Computed values

Compound, Space group, Case, Functional, Remark, Surface energy [J m⁻²]
Si2CGe, "R3m, No. 160", "(11-20) surface, d_slab = 8.4 Å", GGA-PBE, doubtful: it includes the strain energy of another functional's geometry, 0.35